With harmonic transition-state theory on rev-vdW-DF2, we obtain for the reaction Ir(cyclo[CCH2CH2CHCHCH2CH2CH])(MeCp)* → Ir(MeCp)* + cyclo[CCH2CH2CHCHCH2CH2CH]* on Ir(111) precovered with 5.0 O per nm² (1.61 nm² cell) (remark: this method missed its lab check on clean surfaces' barriers; only an estimate, as no saddle converged) a log10 of the forward rate constant in s⁻¹ (200 °C) of -8.6, a log10 of the forward rate constant in s⁻¹ (300 °C) of -4.7, a log10 of the forward rate constant in s⁻¹ (400 °C) of -2.1 and a log10 of the backward rate constant in s⁻¹ (300 °C, per site at unit coverages) of -9.2. With harmonic transition-state theory on rev-vdW-DF2, we obtain for the reaction Ni(CH2CHCH2)(Cp)* → Ni(CH2CHCH)(Cp)* + H* on Al/Ni-terminated NiAl(110) precovered with 2.1 CH2CHCH2 per nm² (0.94 nm² cell) (remark: this method missed its lab check on clean surfaces' barriers; may be too fast, as any rise to the separated fragments isn't counted) a log10 of the forward rate constant in s⁻¹ (200 °C) of 0.4, a log10 of the forward rate constant in s⁻¹ (300 °C) of 2.6, a log10 of the forward rate constant in s⁻¹ (400 °C) of 4.1 and a log10 of the reaction probability per collision from the gas (300 °C, if the layer doesn't block it) of -8.9. Calculations on the reaction CH3NH* → CH3* + NH* on Ru(10-15) with harmonic transition-state theory on rev-vdW-DF2 (remark: this method missed its lab check on barriers) yield a log10 of the forward rate constant in s⁻¹ (200 °C) of -2.0, a log10 of the forward rate constant in s⁻¹ (300 °C) of 0.7, a log10 of the forward rate constant in s⁻¹ (400 °C) of 2.6 and a log10 of the backward rate constant in s⁻¹ (300 °C, per site at unit coverages) of -4.5. Calculations on the surface reaction CH3C(C)(CH3)NH2_ads → CH3C(C)CH3_ads + NH2_ads over Rh(111) with harmonic transition-state theory on rev-vdW-DF2 (remark: this method missed its lab check on barriers) yield a log10 of the forward rate constant in s⁻¹ (200 °C) of 4.6, a log10 of the forward rate constant in s⁻¹ (300 °C) of 6.4, a log10 of the forward rate constant in s⁻¹ (400 °C) of 7.7 and a log10 of the backward rate constant in s⁻¹ (300 °C, per site at unit coverages) of 3.0. With harmonic transition-state theory on optB88-vdW//rev-vdW-DF2, we obtain for the H-transfer step from adsorbed MoH2 to the Mo(110) surface, MoH2* → MoH* + H* (remark: the same calculation in rev-vdW-DF2 missed its lab check on barriers) a log10 of the forward rate constant in s⁻¹ (200 °C) of 10.6, a log10 of the forward rate constant in s⁻¹ (300 °C) of 11.1, a log10 of the forward rate constant in s⁻¹ (400 °C) of 11.5 and a log10 of the backward rate constant in s⁻¹ (300 °C, per site at unit coverages) of 11.5. With harmonic transition-state theory on rev-vdW-DF2, we obtain for the bond-breaking step that turns adsorbed CHOH into adsorbed COH plus hydrogen adatom on Co/Si-terminated CoSi(100) (remark: this method missed its lab check on barriers) a log10 of the forward rate constant in s⁻¹ (200 °C) of 6.4, a log10 of the forward rate constant in s⁻¹ (300 °C) of 7.6, a log10 of the forward rate constant in s⁻¹ (400 °C) of 8.4 and a log10 of the backward rate constant in s⁻¹ (300 °C, per site at unit coverages) of 10.9. Calculations on AlF3(a) → AlF2(a) + F(a) on the Al-terminated (100) face of RuAl with harmonic transition-state theory on RPBE//rev-vdW-DF2 yield a log10 of the forward rate constant in s⁻¹ (200 °C) of 1.3, a log10 of the forward rate constant in s⁻¹ (300 °C) of 3.4, a log10 of the forward rate constant in s⁻¹ (400 °C) of 4.9, a log10 of the backward rate constant in s⁻¹ (300 °C, per site at unit coverages) of 7.7 and a log10 of the reaction probability per collision from the gas (300 °C) of 0.0. With harmonic transition-state theory on optB88-vdW//rev-vdW-DF2, we obtain for the reaction Si3H8* + Cl* → SiH3SiH2SiH2* + HCl* on Mo/Si-terminated tetragonal MoSi2(110) (remark: the same calculation in rev-vdW-DF2 missed its lab check on barriers; an adsorbate has partly split) a log10 of the forward rate constant in s⁻¹ (200 °C, per site at unit coverages) of 1.6, a log10 of the forward rate constant in s⁻¹ (300 °C, per site at unit coverages) of 3.6 and a log10 of the forward rate constant in s⁻¹ (400 °C, per site at unit coverages) of 5.0. Calculations on CH3NH2* dissociation to CH3NH* and H* on NiSi(010) with mixed Ni/Si termination (indexed with b < a < c) with harmonic transition-state theory on rev-vdW-DF2 (remark: this method missed its lab check on barriers) yield a log10 of the forward rate constant in s⁻¹ (200 °C) of 7.4, a log10 of the forward rate constant in s⁻¹ (300 °C) of 8.3, a log10 of the forward rate constant in s⁻¹ (400 °C) of 9.0, a log10 of the backward rate constant in s⁻¹ (300 °C, per site at unit coverages) of 5.3 and a log10 of the reaction probability per collision from the gas (300 °C) of 0.0. With harmonic transition-state theory on r²SCAN+rVV10//rev-vdW-DF2, we obtain for the reaction cyclo[CH2CH2CH2CHCHCH]* → chd* + H* on N/Ti-terminated TiN(100) (chd: 1,3-cyclohexadiene) (remark: the same calculation in rev-vdW-DF2 missed its lab check on barriers) a log10 of the forward rate constant in s⁻¹ (200 °C) of 0.3, a log10 of the forward rate constant in s⁻¹ (300 °C) of 2.6, a log10 of the forward rate constant in s⁻¹ (400 °C) of 4.3 and a log10 of the backward rate constant in s⁻¹ (300 °C, per site at unit coverages) of 10.5. With harmonic transition-state theory on r²SCAN+rVV10//rev-vdW-DF2, we obtain for the surface reaction CH2CCH2_ads → CH2C_ads + CH2_ads over Cu(111) (remark: the same calculation in rev-vdW-DF2 missed its lab check on barriers) a log10 of the forward rate constant in s⁻¹ (200 °C) of 0.8, a log10 of the forward rate constant in s⁻¹ (300 °C) of 3.0, a log10 of the forward rate constant in s⁻¹ (400 °C) of 4.5, a log10 of the backward rate constant in s⁻¹ (300 °C, per site at unit coverages) of 9.6 and a log10 of the reaction probability per collision from the gas (300 °C) of -5.5.